Simulation summary

Crystal; Space group; System; Theory; Remark; Result
gas-phase reaction e + MoS2 → MoS + S⁺ + 2e; -; -; CCSD(T)//ωB97X-D3(BJ); "not checked against measurements; some of this molecule's thresholds have a large triples correction"; 0 K thermochemical threshold energy 14.97 eV
amorphous InGaZnO4 of low density (5.53 g/cm³); -; "Zn atom (bonded to 4 O; 3.15 Å from the defect) at an O vacancy holding two H (charge +2; as one H on metal and a hydroxyl; the missing O was bonded to 2 In and 2 Zn; nearest metals In at 1.9 Å, In at 2.1 Å, Zn at 2.4 Å, Zn at 3.1 Å and Ga at 3.6 Å)"; r2SCAN; "not checked against measurements; a learned potential made the glass; without the cell's charged background, about 0.2 eV higher per unit of positive charge; with the core hole its sign may differ"; "initial-state Zn 1s core-level binding energy shift relative to the Zn average in the defect-free film 0.62 eV; Zn 1s binding energy shift without final-state effects, relative to the same atom in the absence of the defect 0.39 eV"
amorphous Si3N4 with 4.3 NH2 and 4.3 NH per nm²; -; "Mo(CO)6 adsorbed on a full inhibitor layer of acetylacetone (enol) (bound by Hacac + NH2* → C5H7O2* + NH3; 3.4 per nm²), less one molecule per cell,, 1.16 nm² cell"; optB88-vdW//r2SCAN+rVV10; "not checked against measurements; one patch of a glass that a learned potential made; the slab has a lower form"; adsorption energy for molecular (undissociated) adsorption, negative if favorable -0.88 eV
reaction Mo((CH3)3CN)2(N(CH3)2)2* + O* → Mo(CH3C(CH2)(CH3)N)((CH3)3CN)(N(CH3)2)2* + OH* on Mo(111); -; -; RPBE//rev-vdW-DF2; -; E_a relative to separately adsorbed reactants 0.78 eV
orthorhombic-phase (100) Hf0.5Zr0.5O2 on top of a-Al2O3; -; "Zr atom (bonded to 7 O at 1.99 to 2.53 Å; 1.1 Å into the orthorhombic Hf0.5Zr0.5O2 from the interface) in a stack"; HSE06; "one small model of the interface; the alloy is an ordered stand-in"; ground-state intrinsic atomic orbital charge q_IAO of Zr 1.66 e
a-InGaZnO (In:Ga:Zn = 5:1:3); -; "In atom (bonded to 6 O; 3.72 Å from the defect) at interstitial H (charge -1; as H on metal; nearest metals In at 1.8 Å, Ga at 2.0 Å, Ga at 2.6 Å, Zn at 2.8 Å and In at 3.4 Å)"; HSE06 on r2SCAN geometries; "such values missed their lab check, which had only other elements; a learned potential made the glass; usually not the lowest form at this charge"; ¹¹⁵In C_Q 207 MHz
the gas-phase dissociative ionization e⁻ + SiEt → Si⁺ + C2H5 + 2 e⁻; -; -; PBE0-D3(BJ)//ωB97X-D3(BJ); not checked against measurements; 0 K thermochemical threshold energy 10.96 eV
zirconium(III) nitride; Fm-3m; H in an interstitial position, H at its preferred site, with 4 Zr and 4 N in its coordination shell; r2SCAN; -; "energy quantum of the softest of the three localised hydrogen vibrations with the host held fixed 170 meV; ħω_2 of H in the frozen host (ω_1 ≤ ω_2 ≤ ω_3) 170 meV; ħω_max of the three H modes (fixed host) 170 meV"
α-AlF3(01-12) at its sixfold-coordinated site; -; reaction Al* + 3 F* + 2 Hdmae(g) → Al vacancy + AlF(dmae)2(g) + 2 HF(g) (dmae = 2-dimethylaminoethoxide) at a top Al atom (originally bonded to 6 F), surface area of 1.92 nm² per cell; rev-vdW-DF2//r2SCAN+rVV10; r2SCAN+rVV10 missed its lab check on which materials etch; total reaction energy per atom removed 3.94 eV
clean Cu2O(111) surface; -; ordered monolayer of the thiol C10H5F17S (R-SH → RS* + H*, R = 1H,1H,2H,2H-perfluorodecyl, H* on a surface anion); r2SCAN+rVV10 on rev-vdW-DF2 geometries; "this kind of calculation missed its lab check; a non-stoichiometric surface may be more stable; at one density or more, includes a rearrangement of the surface"; optimal packing density among 1.61, 2.15 and 3.23 (lowest energy per molecule) 2.15 molecules/nm²
surface reaction SiCl3CH3_ads → CH3_ads + SiCl3_ads on NiSi2(111), Si termination; -; -; r2SCAN+rVV10//rev-vdW-DF2; the same calculation in rev-vdW-DF2 missed its lab check; "activation barrier relative to the adsorbed reactant 1.88 eV; transition-state energy referenced to the vapor-phase reactant 1.46 eV"
polar orthorhombic (Pca21) Hf0.5Zr0.5O2 with Lu on 12.5% of the cation sites and Ta on 12.5% of the cation sites; -; σ = 0, Hf12Zr12Lu4Ta4O64 SQS (one configuration), lowest path found for P reversal of 32 f.u., no constraint on the path; HSE06 on r2SCAN+rVV10 geometries; -; calculated E_g (at the transition state) 5.44 eV
bare α-Al2O3 (0001) substrate; -; "Cl atom (bonded to Hf, and to Al of the surface; Cl-Hf 2.59 Å, Cl-surface Al 2.27 Å; one of 2 alike) of intact adsorbed HfCl4, θ = 0.73 nm⁻²"; HSE06 ΔSCF on r2SCAN+rVV10 geometries; "its lab check passed, but had no case like this; at best metastable, as a reacted form is lower"; Cl 2p3/2 core-electron binding energy (CEBE) from the adsorbate-free substrate's vacuum level on a scale anchored to one measured line 204.63 eV
Si(OH)2F-OSiH3 + NH2OH(aq) (Si–O cleavage, attack via the etchant's O, SiO2 cluster model); -; 3 extra explicit H2O, [etchant] = 1 M, associative pathway; ωB97M-V/C-PCM//B3LYP-D4; this method missed its lab check; "largest free energy barrier at 25 °C measured from the reactants or any preceding minimum 77.7 kJ mol⁻¹; base-10 logarithm of the per-bond Eyring rate in s⁻¹ at 25 °C and an etchant concentration of 1 mol L⁻¹ -0.8"
dried amorphous SiO2, with strained, exposed Si and 1.4 free OH per nm²; -; "O atom (in C7H5CoO2; bonded to C) of reacted CoCp(CO)2 (inserted into a surface Si-O bond), coverage 0.69 per nm²"; r2SCAN ΔSCF on r2SCAN+rVV10 geometries; "not checked against measurements; one small patch, and a learned potential made the glass; the surface is metastable, as it has a lower form; other products may be lower"; "core-level O 1s binding-energy shift (relative to O bonded to C in gaseous CoCp(CO)2) -1.80 eV; initial-state part of the O 1s shift (relative to O bonded to C in gaseous CoCp(CO)2) -1.04 eV; final-state (screening) part of the O 1s shift (relative to O bonded to C in gaseous CoCp(CO)2) -0.76 eV"
freestanding anatase (I41/amd) TiO2 (100) slab with 6 cation layers; -; pristine surface; one-shot HSE06 on r2SCAN+rVV10 orbitals and geometries; "this method missed its lab check; the k-mesh can miss a band edge"; E_vac − E_VBM(bulk) averaged over both surfaces 8.13 eV